DFT results

compound, symmetry, system, functional, remark, result
wurtzite GaN, P63mc, "B on Ga's site next to Mn on Ga's site, charge 0, C1 symmetry, local vibrational mode: the highest of 9", r2SCAN meta-GGA, may lie within the host's longitudinal optical band, isotope shift of the harmonic wavenumber (¹⁰B in place of ¹¹B at the defect's B) 18.5 cm-1
cubic Y2O3, -, "substitutional zirconium on the yttrium site complexed with the hydrogen interstitial, charge 0, C1 symmetry, local vibrational mode: the 3rd highest of 3", r2SCAN meta-GGA, -, isotope shift of the harmonic wavenumber (D in place of the defect's H) -245.0 cm-1; harmonic H/D wavenumber ratio (D in place of the defect's H) 1.353